{"formula": "Y6NiIn2", "sg": "P-62m", "xc": "r2SCAN+SOC", "density of states within about 0.4 eV of the Fermi level [states/eV per atom]": 1.214}
{"formula": "MoVS4", "case": "I_{S} center (next to 2 Mo and 1 V) in a sheet, 1 out of 24", "xc": "PBEsol", "remark": "doubtful", "work function [eV]": 5.60}